Computed values

- CsNiAsO4 (R-3): r2SCAN+U magnetic moment 0.00 μB per atom
- Mn₂NdSi₂ (I4/mmm, No. 139): r²SCAN (remark: 4f moments left out) magnetic moment 0.00 μB per atom [lab value: saturation moment per atom 1.03 μB (ThCr2Si2 type, powder, 4.2 K, at 20 kOe, Faraday method)]
- MoTiB (Cmcm, No. 63): r²SCAN magnetic moment 0.00 μB per atom
- Cu₄ZrLi (F4̄3m, No. 216): r²SCAN magnetic moment 0.00 μB per atom